Computed values

* hydroxylated (0001) surface of α-Al2O3 with a bridging OH density of 15.3 nm⁻², O atom (in Cl2HHfO; bonded to H and Hf; accepting an H bond from O) of the adsorbed product of the step O-HfCl3* + H2O → O-HfCl2(OH)* + HCl (earlier: HfCl4 binds at O-H and loses Cl as HCl), adsorption density 0.73 nm⁻²: HSE06 ΔSCF on r2SCAN+rVV10 geometries (remark: its lab check passed, but had no case like this; the product may have lower forms) core-level O 1s binding energy (from the vacuum level of the adsorbate-free surface, calibrated to one measured line) 535.75 eV, core-level O 1s binding-energy shift (relative to the substrate's own line) 1.59 eV